When the (010) face of Pt₆Rh₂Ru (C2/m) (t_film = 7.7 Å) is calculated with HSE03, the E_vac − E_F is 5.5 eV.